DFT results

Within r²SCAN, HfSiC2 (P3m1) (remark: doubtful) is found to have a formation energy per atom of -0.2 eV/atom.